DFT results

Q: What does r2SCAN give for the (010) face of Au3Sc (Pmmn) (terminated by 2 Au over ScAu)?
A: The work function is 5.05 eV.

Task: estimate the r2SCAN result for the (100) face of BaMn3O6 (C2/m) (terminated by Ba0.5MnO (out of BaMnO) over 2 O, BaMnO and 2 O).
Answer: work function 3.57 eV